Calculated properties

r²SCAN+D3(BJ) gives a neutral Va_{Se} center (next to 1 Mo and 2 Re) in Mo3 Re1 S4 Se4 (#25) (supercell size: 24 atoms, reference: pure elements) a defect formation energy of 1.8 eV.
r²SCAN+D3(BJ)-ATM gives a neutral Ga_{Al} center in gallium aluminum arsenide Ga2AlAs3 (#4) (supercell size: 72 atoms, reference: pure elements) (remark: doubtful: it includes the strain energy of another functional's geometry) a defect formation energy of 0.3 eV.
r2SCAN meta-GGA gives a neutral H_{i} center in Mg-Hf-Al compound MgHf12Al3 (#123) (supercell size: 32 atoms, reference: pure elements) a defect formation energy of -0.7 eV.
SOGGA gives a neutral Va_{In} center in nickel indium antimonide Ni9In2Sb (#123) (supercell size: 48 atoms, reference: pure elements) (remark: doubtful: it includes the strain energy of another functional's geometry) a defect formation energy of 3.5 eV.
rMS-RPBEl gives a neutral H_{i} center in Fe1 S1 Se1 (#198) (supercell size: 24 atoms, reference: pure elements) (remark: doubtful: it includes the strain energy of another functional's geometry) a defect formation energy of 1.9 eV.
SevenNet-0 (machine-learned potential) predicts that a neutral Al_{Ru} center (next to 4 Al, 4 Nb and 6 Ru) in Nb-Ru-Cu-Al compound NbRu4CuAl4 (#38) (supercell size: 40 atoms, reference: pure elements) has a defect formation energy of 0.1 eV.
HSE06 hybrid DFT predicts that a neutral Zn_{i} center in zinc metastannate (#155) (supercell size: 40 atoms, reference: pure elements) (remark: doubtful: it includes the strain energy of another functional's geometry) has a defect formation energy of 4.1 eV.
r2SCAN meta-GGA gives a neutral S-on-Mo antisite in WMoS3Te (R3m) (24-atom cell, from the pure elements) (remark: doubtful: it includes the strain energy of another functional's geometry) a defect formation energy of 4.7 eV.